DFT results

Crystal  Space group  System  Theory  Remark  Result
La2Mg4PtAg  Amm2  (100) surface, ending in half a plane of Mg over Mg and LaPt and, on the other side, ending in half a plane of Mg over LaAg  r2SCAN meta-GGA  -  mean surface energy γ 0.99 J/m2; mean surface stress (fxx + fyy)/2 (tension positive) 0.6 N/m
α-PbO2-type SnO2  Pbcn  C on O's site  r2SCAN with HSE06 band edges  further charges may be stable  acceptor level (0/−) above Ev 2.98 eV; acceptor level (0/−) below Ec 0.15 eV